formula, symmetry, case, method, remark, defect relaxation volume for q = 0 [Å^3]
4H-silicon carbide, No. 186, "interstitial Ar atom, lowest-energy state along the hop path", HSE06, not checked against measurements, 19.5